polar orthorhombic HfO2 [#29], strontium-for-hafnium substitution (SrHf), charge -1, spin 1/2, about C1 symmetry, nucleus: Hf with 7 O at 2.02 to 2.24 Å, 2.08 Å from the atom with the most spin by PBEsol on HSE06 geometries (remark: this charge is never the stable one; the electron may be partly the host's own; the isotropic part lacks core polarization) → isotropic ¹⁷⁷Hf hyperfine coupling a -18.4 MHz, axial ¹⁷⁷Hf hyperfine coupling b (A∥ = a + 2b) -0.70 MHz
α-quartz SiO2, defect pair of a hafnium-for-silicon substitution and a fluorine-for-oxygen substitution (HfSi–FO), total magnetic moment 1 μB for q = 0 and 0 μB for q = -1, metastable configuration at q = -1 by HSE06 + one-dimensional multiphonon theory (remark: it has rearranged away from the named sites; one charge is never the lowest (negative U); one vibration describes it poorly; such values missed their lab check badly, and real capture can be far faster) → direct multiphonon capture cross-section at 300 K (electron capture at charge 0) 6.1e-16 cm², direct multiphonon capture cross-section at 150 K (electron capture at charge 0) 3.1e-16 cm², direct multiphonon capture cross-section at 450 K (electron capture at charge 0) 1.1e-15 cm², direct multiphonon capture coefficient at 300 K (electron capture at charge 0) 1e-08 cm³/s, activation energy of the capture cross-section near 300 K (electron capture at charge 0) 0.04 eV